DFT results

## Br-covered Pt(111) at a coverage of 15.0 Br atoms/nm², starting from the clean surface, 0.80 nm² slab cell
r²SCAN+rVV10 results
remark: a rebuilt layer, which a real surface needn't reach; from a provisional projection; r2SCAN+rVV10's magnetism here may be an artefact
mean ICOHP per Br-Pt bond, added Br with 1 Pt neighbors: -2.75 eV
mean Br-Pt bond order (ICOBI) for added Br bonded to 1 Pt: 0.54